First-principles data

compound  symmetry  case  method  remark  log10 of the equilibrium concentration of dissolved Cl in atoms per host atom at 100 °C  log10 of the equilibrium concentration of dissolved Cl in atoms per host atom at 400 °C  log10 of the equilibrium concentration of dissolved Cl in atoms per host atom at 800 °C
TiC (titanium carbide)  Fm-3m  interstitial chlorine, Cl on the C site with the host atom pushed off it, p(Cl2) = 1 bar, assuming no compound formation  RPBE on rescaled r2SCAN geometries  not checked against measurements; the lowest interstitial has a host atom off its site, which may take a high barrier to reach  -56.8  -33.1  -22.1